Calculated properties

* bixbyite diindium trioxide, B$_{In}$ defect, B displaced from the C2 In site (B_i–V_In-like), q = 0, 1×10²⁰ defects/cm³: r²SCAN + T-matrix and Boltzmann transport (remark: this method missed its lab check) average phonon-defect relaxation rate 1/τ at 0.5 THz, force-constant change only 0.18 ns⁻¹, average phonon-defect relaxation rate 1/τ at 1 THz, force-constant change only 3.5 ns⁻¹, average phonon-defect relaxation rate 1/τ at 1.5 THz, force-constant change only 33 ns⁻¹, average phonon-defect relaxation rate 1/τ at 2 THz, force-constant change only 110 ns⁻¹, average phonon-defect relaxation rate 1/τ at 3 THz, force-constant change only 130 ns⁻¹, average phonon-defect relaxation rate 1/τ at 4 THz, force-constant change only 130 ns⁻¹
* IGZO [R3m], Co$_{Ga}$ defect, ordered supercell, q = 0, 2 unpaired spins, defect density 1e20 cm⁻³: HSE06 (partly with r²SCAN force constants) + T-matrix and Boltzmann transport (remark: the same calculation in r2SCAN missed its lab check; leaves out scattering by the defect's spin or reorientation; the real, disordered material conducts heat much less well) average phonon-defect relaxation rate 1/τ at 0.5 THz, force-constant change only 0.0015 ns⁻¹, average phonon-defect relaxation rate 1/τ at 1 THz, force-constant change only 0.018 ns⁻¹, average phonon-defect relaxation rate 1/τ at 1.5 THz, force-constant change only 0.082 ns⁻¹, average phonon-defect relaxation rate 1/τ at 2 THz, force-constant change only 0.25 ns⁻¹, average phonon-defect relaxation rate 1/τ at 3 THz, force-constant change only 17 ns⁻¹, average phonon-defect relaxation rate 1/τ at 4 THz, force-constant change only 6.8 ns⁻¹
* beta-Ga2O3 [C2/m], Y on Ga's site, octahedral Ga site, neutral, 1e20 defects/cm³: r²SCAN + T-matrix and Boltzmann transport (remark: this method missed its lab check; the longest shear waves are probably too slow) average phonon-defect relaxation rate 1/τ at 1 THz, force-constant change only 0.31 ns⁻¹
* zinc-blende boron monophosphide, O$_{P}$ defect, charge state +1, free-carrier scattering neglected, defect concentration 1 × 10²⁰ cm⁻³: HSE06 (partly with r²SCAN force constants) + T-matrix and Boltzmann transport (remark: the same calculation in r2SCAN missed its lab check on dopants that give free carriers) average phonon-defect relaxation rate 1/τ at 1.5 THz, force-constant change only 0.095 ns⁻¹, average phonon-defect relaxation rate 1/τ at 2 THz, force-constant change only 0.31 ns⁻¹, average phonon-defect relaxation rate 1/τ at 3 THz, force-constant change only 1.8 ns⁻¹, average phonon-defect relaxation rate 1/τ at 4 THz, force-constant change only 6.9 ns⁻¹, average phonon-defect relaxation rate 1/τ at 6 THz, force-constant change only 91 ns⁻¹, average phonon-defect relaxation rate 1/τ at 8 THz, force-constant change only 85 ns⁻¹
* zinc-blende carborundum, Ni$_{i}$ defect, neutral defects at 1e20 cm⁻³: HSE06 (partly with r²SCAN force constants) + T-matrix and Boltzmann transport (remark: the same calculation in r2SCAN missed its lab check) average phonon-defect relaxation rate 1/τ at 2 THz, force-constant change only 0.073 ns⁻¹, average phonon-defect relaxation rate 1/τ at 3 THz, force-constant change only 0.41 ns⁻¹, average phonon-defect relaxation rate 1/τ at 4 THz, force-constant change only 1.5 ns⁻¹, average phonon-defect relaxation rate 1/τ at 6 THz, force-constant change only 10 ns⁻¹, average phonon-defect relaxation rate 1/τ at 8 THz, force-constant change only 42 ns⁻¹, average phonon-defect relaxation rate 1/τ at 12 THz, force-constant change only 47 ns⁻¹
* carbon [Fd$\bar{3}$m], Te$_{C}$ defect, charge state +2, free-carrier scattering neglected, defect concentration 1 × 10²⁰ cm⁻³: PBEsol (partly with r²SCAN force constants) + T-matrix and Boltzmann transport (remark: the same calculation in r2SCAN missed its lab check on dopants that give free carriers; from a small supercell, whose images affect the defect strongly) average phonon-defect relaxation rate 1/τ at 4 THz, force-constant change only 0.22 ns⁻¹, average phonon-defect relaxation rate 1/τ at 6 THz, force-constant change only 1.2 ns⁻¹, average phonon-defect relaxation rate 1/τ at 8 THz, force-constant change only 4.5 ns⁻¹, average phonon-defect relaxation rate 1/τ at 12 THz, force-constant change only 39 ns⁻¹, average phonon-defect relaxation rate 1/τ at 16 THz, force-constant change only 170 ns⁻¹, average phonon-defect relaxation rate 1/τ at 24 THz, force-constant change only 84 ns⁻¹
* rutile SnO2 [P42/mnm], Si on Sn's site, neutral, 1e20 defects/cm³: r²SCAN + T-matrix and Boltzmann transport (remark: this method missed its lab check) average phonon-defect relaxation rate 1/τ at 1.5 THz, force-constant change only 0.41 ns⁻¹, average phonon-defect relaxation rate 1/τ at 2 THz, force-constant change only 1.3 ns⁻¹, average phonon-defect relaxation rate 1/τ at 3 THz, force-constant change only 11 ns⁻¹, average phonon-defect relaxation rate 1/τ at 4 THz, force-constant change only 43 ns⁻¹, average phonon-defect relaxation rate 1/τ at 6 THz, force-constant change only 57 ns⁻¹, average phonon-defect relaxation rate 1/τ at 8 THz, force-constant change only 110 ns⁻¹
* diamond-cubic Ge [Fd-3m], Zr on Ge's site, neutral, Zr relaxed off the site, 1e20 defects/cm³: r²SCAN + T-matrix and Boltzmann transport (remark: this method missed its lab check) average phonon-defect relaxation rate 1/τ at 0.5 THz, force-constant change only 0.14 ns⁻¹, average phonon-defect relaxation rate 1/τ at 1 THz, force-constant change only 3.0 ns⁻¹, average phonon-defect relaxation rate 1/τ at 1.5 THz, force-constant change only 38 ns⁻¹, average phonon-defect relaxation rate 1/τ at 2 THz, force-constant change only 120 ns⁻¹, average phonon-defect relaxation rate 1/τ at 3 THz, force-constant change only 68 ns⁻¹, average phonon-defect relaxation rate 1/τ at 4 THz, force-constant change only 43 ns⁻¹
* aluminium nitride, La$_{Al}$ defect, neutral defects at 1e20 cm⁻³: HSE06 (partly with r²SCAN force constants) + T-matrix and Boltzmann transport (remark: the same calculation in r2SCAN missed its lab check; from a small supercell, whose images affect the defect strongly) average phonon-defect relaxation rate 1/τ at 2 THz, force-constant change only 2.0 ns⁻¹, average phonon-defect relaxation rate 1/τ at 3 THz, force-constant change only 17 ns⁻¹, average phonon-defect relaxation rate 1/τ at 4 THz, force-constant change only 140 ns⁻¹, average phonon-defect relaxation rate 1/τ at 6 THz, force-constant change only 170 ns⁻¹, average phonon-defect relaxation rate 1/τ at 8 THz, force-constant change only 110 ns⁻¹, average phonon-defect relaxation rate 1/τ at 12 THz, force-constant change only 46 ns⁻¹
* zinc-blende GaAs [F-43m], H on As's site, charge +2, H relaxed off the site, no free-carrier scattering, 1e20 defects/cm³: PBEsol (partly with r²SCAN force constants) + T-matrix and Boltzmann transport (remark: the same calculation in r2SCAN missed its lab check on dopants that give free carriers; the defect's scattering is probably a little low; rough, as an atom is too loosely held to be harmonic) average phonon-defect relaxation rate 1/τ at 0.5 THz, force-constant change only 2.2 ns⁻¹, average phonon-defect relaxation rate 1/τ at 1 THz, force-constant change only 58 ns⁻¹, average phonon-defect relaxation rate 1/τ at 1.5 THz, force-constant change only 62 ns⁻¹, average phonon-defect relaxation rate 1/τ at 2 THz, force-constant change only 93 ns⁻¹, average phonon-defect relaxation rate 1/τ at 3 THz, force-constant change only 64 ns⁻¹, average phonon-defect relaxation rate 1/τ at 4 THz, force-constant change only 24 ns⁻¹
* zinc-blende GaP [F-43m], O on P's site, charge +1, no free-carrier scattering, 1e20 defects/cm³: r²SCAN + T-matrix and Boltzmann transport (remark: this method missed its lab check on dopants that give free carriers; the defect's scattering is probably a little low) average phonon-defect relaxation rate 1/τ at 0.5 THz, force-constant change only 0.053 ns⁻¹, average phonon-defect relaxation rate 1/τ at 1 THz, force-constant change only 1.4 ns⁻¹, average phonon-defect relaxation rate 1/τ at 1.5 THz, force-constant change only 31 ns⁻¹, average phonon-defect relaxation rate 1/τ at 2 THz, force-constant change only 67 ns⁻¹, average phonon-defect relaxation rate 1/τ at 3 THz, force-constant change only 35 ns⁻¹
* corundum (aluminum(III) oxide), Ni$_{Al}$ defect, charge state +1, free-carrier scattering neglected, defect concentration 1 × 10²⁰ cm⁻³: HSE06 (partly with r²SCAN force constants) + T-matrix and Boltzmann transport (remark: the same calculation in r2SCAN missed its lab check on dopants that give free carriers; the defect's scattering is probably a little low) average phonon-defect relaxation rate 1/τ at 2 THz, force-constant change only 0.10 ns⁻¹, average phonon-defect relaxation rate 1/τ at 3 THz, force-constant change only 0.57 ns⁻¹, average phonon-defect relaxation rate 1/τ at 4 THz, force-constant change only 1.9 ns⁻¹, average phonon-defect relaxation rate 1/τ at 6 THz, force-constant change only 11 ns⁻¹, average phonon-defect relaxation rate 1/τ at 8 THz, force-constant change only 32 ns⁻¹, average phonon-defect relaxation rate 1/τ at 12 THz, force-constant change only 62 ns⁻¹
* α-beryllium monoxide, P$_{O}$ defect, charge state -1, free-carrier scattering neglected, defect concentration 1 × 10²⁰ cm⁻³: HSE06 (partly with r²SCAN force constants) + T-matrix and Boltzmann transport (remark: the same calculation in r2SCAN missed its lab check on dopants that give free carriers; the defect's scattering is probably a little low; the change in the bonds probably reaches beyond the atoms calculated) average phonon-defect relaxation rate 1/τ at 3 THz, force-constant change only 0.66 ns⁻¹, average phonon-defect relaxation rate 1/τ at 4 THz, force-constant change only 2.4 ns⁻¹, average phonon-defect relaxation rate 1/τ at 6 THz, force-constant change only 17 ns⁻¹, average phonon-defect relaxation rate 1/τ at 8 THz, force-constant change only 87 ns⁻¹, average phonon-defect relaxation rate 1/τ at 12 THz, force-constant change only 120 ns⁻¹, average phonon-defect relaxation rate 1/τ at 16 THz, force-constant change only 98 ns⁻¹
* beta-trisilicon tetranitride, La$_{Si}$ defect, charge state -1, off-site La (interstitial–vacancy-like), free-carrier scattering neglected, defect concentration 1×10²⁰ cm⁻³: PBEsol (partly with r²SCAN force constants) + T-matrix and Boltzmann transport (remark: the same calculation in r2SCAN missed its lab check on dopants that give free carriers; the defect's scattering is probably a little low; this method makes the pure crystal's conductivity far too high) average phonon-defect relaxation rate 1/τ at 2 THz, force-constant change only 3.3 ns⁻¹, average phonon-defect relaxation rate 1/τ at 3 THz, force-constant change only 34 ns⁻¹, average phonon-defect relaxation rate 1/τ at 4 THz, force-constant change only 110 ns⁻¹, average phonon-defect relaxation rate 1/τ at 6 THz, force-constant change only 200 ns⁻¹, average phonon-defect relaxation rate 1/τ at 8 THz, force-constant change only 240 ns⁻¹, average phonon-defect relaxation rate 1/τ at 12 THz, force-constant change only 200 ns⁻¹
* zinc-blende InP [F-43m], As on In's site, neutral, 1e20 defects/cm³: PBEsol (partly with r²SCAN force constants) + T-matrix and Boltzmann transport (remark: the same calculation in r2SCAN missed its lab check; from a small supercell, whose images affect the defect strongly) average phonon-defect relaxation rate 1/τ at 0.5 THz, force-constant change only 0.65 ns⁻¹, average phonon-defect relaxation rate 1/τ at 1 THz, force-constant change only 24 ns⁻¹, average phonon-defect relaxation rate 1/τ at 1.5 THz, force-constant change only 110 ns⁻¹, average phonon-defect relaxation rate 1/τ at 2 THz, force-constant change only 40 ns⁻¹, average phonon-defect relaxation rate 1/τ at 3 THz, force-constant change only 6.7 ns⁻¹
* zinc-blende GeSi [F$\bar{4}$3m], Hf$_{Si}$ defect, ordered structure, neutral charge state, defect concentration 1×10²⁰ cm⁻³: PBEsol (partly with r²SCAN force constants) + T-matrix and Boltzmann transport (remark: the same calculation in r2SCAN missed its lab check; from a small supercell, whose images affect the defect strongly; the real, disordered material conducts heat much less well) average phonon-defect relaxation rate 1/τ at 0.5 THz, force-constant change only 0.12 ns⁻¹, average phonon-defect relaxation rate 1/τ at 1 THz, force-constant change only 2.6 ns⁻¹, average phonon-defect relaxation rate 1/τ at 1.5 THz, force-constant change only 28 ns⁻¹, average phonon-defect relaxation rate 1/τ at 2 THz, force-constant change only 280 ns⁻¹, average phonon-defect relaxation rate 1/τ at 3 THz, force-constant change only 100 ns⁻¹, average phonon-defect relaxation rate 1/τ at 4 THz, force-constant change only 76 ns⁻¹
* magnesium monoxide, Sb$_{Mg}$ defect, charge state +3, free-carrier scattering neglected, defect concentration 1 × 10²⁰ cm⁻³: HSE06 (partly with r²SCAN force constants) + T-matrix and Boltzmann transport (remark: the same calculation in r2SCAN missed its lab check on dopants that give free carriers; the defect's scattering is probably a little low) average phonon-defect relaxation rate 1/τ at 2 THz, force-constant change only 0.79 ns⁻¹, average phonon-defect relaxation rate 1/τ at 3 THz, force-constant change only 3.5 ns⁻¹, average phonon-defect relaxation rate 1/τ at 4 THz, force-constant change only 7.9 ns⁻¹, average phonon-defect relaxation rate 1/τ at 6 THz, force-constant change only 67 ns⁻¹, average phonon-defect relaxation rate 1/τ at 8 THz, force-constant change only 140 ns⁻¹, average phonon-defect relaxation rate 1/τ at 12 THz, force-constant change only 230 ns⁻¹
* elemental silicon, F$_{i}$ defect, charge state -1, free-carrier scattering neglected, defect concentration 1 × 10²⁰ cm⁻³: r²SCAN + T-matrix and Boltzmann transport (remark: this method missed its lab check on dopants that give free carriers) average phonon-defect relaxation rate 1/τ at 1 THz, force-constant change only 0.030 ns⁻¹, average phonon-defect relaxation rate 1/τ at 1.5 THz, force-constant change only 0.18 ns⁻¹, average phonon-defect relaxation rate 1/τ at 2 THz, force-constant change only 0.81 ns⁻¹, average phonon-defect relaxation rate 1/τ at 3 THz, force-constant change only 97 ns⁻¹, average phonon-defect relaxation rate 1/τ at 4 THz, force-constant change only 110 ns⁻¹, average phonon-defect relaxation rate 1/τ at 6 THz, force-constant change only 55 ns⁻¹
* zinc monoxide, Sn$_{Zn}$ defect, charge state +2, free-carrier scattering neglected, defect concentration 1 × 10²⁰ cm⁻³: r²SCAN + T-matrix and Boltzmann transport (remark: this method missed its lab check on dopants that give free carriers; the defect's scattering is probably a little low; the change in the bonds probably reaches beyond the atoms calculated; the longest shear waves are probably too slow) average phonon-defect relaxation rate 1/τ at 0.5 THz, force-constant change only 0.052 ns⁻¹, average phonon-defect relaxation rate 1/τ at 1 THz, force-constant change only 0.63 ns⁻¹
* rutile germanium(IV) oxide [P4$_{2}$/mnm], N$_{O}$ defect, charge-neutral paramagnetic centers with 1 unpaired electron, N$_{def}$ = 1×10^20 cm^-3: PBEsol (partly with r²SCAN force constants) + T-matrix and Boltzmann transport (remark: the same calculation in r2SCAN missed its lab check; leaves out scattering by the defect's spin or reorientation) average phonon-defect relaxation rate 1/τ at 1.5 THz, force-constant change only 0.055 ns⁻¹, average phonon-defect relaxation rate 1/τ at 2 THz, force-constant change only 0.18 ns⁻¹, average phonon-defect relaxation rate 1/τ at 3 THz, force-constant change only 1.1 ns⁻¹, average phonon-defect relaxation rate 1/τ at 4 THz, force-constant change only 6.5 ns⁻¹, average phonon-defect relaxation rate 1/τ at 6 THz, force-constant change only 12 ns⁻¹, average phonon-defect relaxation rate 1/τ at 8 THz, force-constant change only 8.8 ns⁻¹
* cubic aluminum monophosphide, Zr$_{Al}$ defect, charge state +1, free-carrier scattering neglected, defect concentration 1 × 10²⁰ cm⁻³: r²SCAN + T-matrix and Boltzmann transport (remark: this method missed its lab check on dopants that give free carriers; the defect's scattering is probably a little low) average phonon-defect relaxation rate 1/τ at 1 THz, force-constant change only 0.23 ns⁻¹, average phonon-defect relaxation rate 1/τ at 1.5 THz, force-constant change only 1.3 ns⁻¹, average phonon-defect relaxation rate 1/τ at 2 THz, force-constant change only 5.2 ns⁻¹, average phonon-defect relaxation rate 1/τ at 3 THz, force-constant change only 64 ns⁻¹, average phonon-defect relaxation rate 1/τ at 4 THz, force-constant change only 100 ns⁻¹, average phonon-defect relaxation rate 1/τ at 6 THz, force-constant change only 49 ns⁻¹
* aluminium arsenide, C$_{Al}$ defect, charge state +1, free-carrier scattering neglected, defect concentration 1 × 10²⁰ cm⁻³: PBEsol (partly with r²SCAN force constants) + T-matrix and Boltzmann transport (remark: the same calculation in r2SCAN missed its lab check on dopants that give free carriers; the defect's scattering is probably a little low) average phonon-defect relaxation rate 1/τ at 0.5 THz, force-constant change only 0.0072 ns⁻¹, average phonon-defect relaxation rate 1/τ at 1 THz, force-constant change only 0.19 ns⁻¹, average phonon-defect relaxation rate 1/τ at 1.5 THz, force-constant change only 2.0 ns⁻¹, average phonon-defect relaxation rate 1/τ at 2 THz, force-constant change only 20 ns⁻¹, average phonon-defect relaxation rate 1/τ at 3 THz, force-constant change only 110 ns⁻¹, average phonon-defect relaxation rate 1/τ at 4 THz, force-constant change only 110 ns⁻¹
* indium mononitride, F$_{N}$ defect, charge state +2, free-carrier scattering neglected, defect concentration 1 × 10²⁰ cm⁻³: PBEsol (partly with r²SCAN force constants) + T-matrix and Boltzmann transport (remark: the same calculation in r2SCAN missed its lab check on dopants that give free carriers; the defect's scattering is probably a little low; the host's gap nearly or wholly closes in this functional) average phonon-defect relaxation rate 1/τ at 0.5 THz, force-constant change only 0.016 ns⁻¹, average phonon-defect relaxation rate 1/τ at 1 THz, force-constant change only 0.34 ns⁻¹, average phonon-defect relaxation rate 1/τ at 1.5 THz, force-constant change only 2.9 ns⁻¹, average phonon-defect relaxation rate 1/τ at 2 THz, force-constant change only 33 ns⁻¹, average phonon-defect relaxation rate 1/τ at 3 THz, force-constant change only 54 ns⁻¹, average phonon-defect relaxation rate 1/τ at 4 THz, force-constant change only 40 ns⁻¹
* indium monoarsenide, Zr$_{In}$ defect, charge state +1, free-carrier scattering neglected, defect concentration 1 × 10²⁰ cm⁻³: HSE06 (partly with r²SCAN force constants) + T-matrix and Boltzmann transport (remark: the same calculation in r2SCAN missed its lab check on dopants that give free carriers; the defect's scattering is probably a little low) average phonon-defect relaxation rate 1/τ at 0.5 THz, force-constant change only 0.14 ns⁻¹, average phonon-defect relaxation rate 1/τ at 1 THz, force-constant change only 4.1 ns⁻¹, average phonon-defect relaxation rate 1/τ at 1.5 THz, force-constant change only 34 ns⁻¹, average phonon-defect relaxation rate 1/τ at 2 THz, force-constant change only 37 ns⁻¹